Computed values

HSE06@PBE gives a two-dimensional crystal of Sn2SSe3 (remark: doubtful) an electron affinity of 4.98 eV.
GGA-PBE predicts that a two-dimensional crystal of InGaSe2 (strained -0.75% along both in-plane axes) (remark: doubtful) has an electron affinity of 4.47 eV.
GGA-PBE gives a sheet of HfSSe an electron affinity of 4.92 eV.
GGA-PBE predicts that a two-dimensional crystal of SnPt2S6 has an electron affinity of 4.69 eV.
HSEsol gives a two-dimensional crystal of YCl3 an electron affinity of 2.83 eV.
PW91 gives a sheet of PtO2 an electron affinity of 5.37 eV.
optB86b-vdW gives a two-dimensional crystal of Sn3PbO4 (remark: doubtful) an electron affinity of 2.91 eV.
r²SCAN gives a two-dimensional crystal of AsSbSeTe2 (remark: doubtful) an electron affinity of 4.97 eV.
WC predicts that a two-dimensional crystal of WMoSe4 (+2.25% in-plane uniaxial strain perpendicular to the shortest lattice vector, other dimensions fixed) has an electron affinity of 3.95 eV.
PBE+D4 gives a two-dimensional crystal of P an electron affinity of 4.17 eV.
optB86b-vdW gives a two-dimensional crystal of TiSnF8 an electron affinity of 6.92 eV.
HSE06@PBE predicts that a two-dimensional crystal of Bi2Al2As3Br3 (remark: doubtful) has an electron affinity of 4.00 eV.
GGA-PBEsol gives a sheet of HfPtS2Se2 an electron affinity of 4.99 eV.
HSEsol predicts that a two-dimensional crystal of CaHgCl4 has an electron affinity of 4.65 eV.
GGA-PBEsol predicts that a two-dimensional crystal of GeSe (uniaxial ε = +6% along the shortest lattice translation) has an electron affinity of 3.89 eV.
GGA-PBEsol gives a two-dimensional crystal of BiScSTe2 (strained +2% along both in-plane axes) (remark: doubtful) an electron affinity of 5.15 eV.
GGA-PBEsol gives a two-dimensional crystal of PtAsF (remark: doubtful) an electron affinity of 4.22 eV.
TPSS gives a two-dimensional crystal of InNbN2Br2 (remark: doubtful) an electron affinity of 4.65 eV.
GGA-PBE gives a two-dimensional crystal of MgZnCl4 an electron affinity of 3.45 eV.
DFT-LDA predicts that a two-dimensional crystal of BiSbS3 has an electron affinity of 5.30 eV.
r²SCAN predicts that a two-dimensional crystal of H2ZnO2 (strained +0.5% along both in-plane axes) has an electron affinity of 1.13 eV.
PW91 gives a two-dimensional crystal of SnPtS4 (strained +1% along both in-plane axes) an electron affinity of 4.97 eV.
GGA-PBE predicts that a two-dimensional crystal of Cd2AsI (fixed Cd2AsBr cell) (remark: doubtful) has an electron affinity of 4.04 eV.
r2SCAN+rVV10 predicts that a two-dimensional crystal of GaS has an electron affinity of 3.71 eV.
r²SCAN predicts that a two-dimensional crystal of MoW3Se8 (strained +3% along both in-plane axes) has an electron affinity of 4.25 eV.
RPBE gives a two-dimensional crystal of WMoTe4 (strained +1.6% along both in-plane axes) (remark: doubtful: the k-points may have missed a band edge, or a crossing of bands) an electron affinity of 3.90 eV.
GGA-PBE predicts that a two-dimensional crystal of MoSe2 (uniaxial Δa/a0 = +1% at fixed transverse dimensions, with a the shortest lattice vector) has an electron affinity of 3.96 eV.
r²SCAN gives a two-dimensional crystal of GeS an electron affinity of 3.32 eV.
PBE+U gives a sheet of MnBiSbTe4 (+2.4% biaxial strain in its plane) an electron affinity of 4.37 eV.
HSE06@PBE gives a two-dimensional crystal of Pt2Se3S an electron affinity of 4.22 eV.
GGA-PBEsol predicts that a two-dimensional crystal of Bi4OSe5 (remark: doubtful) has an electron affinity of 4.82 eV.
WC predicts that a two-dimensional crystal of SnSe (remark: doubtful) has an electron affinity of 4.03 eV.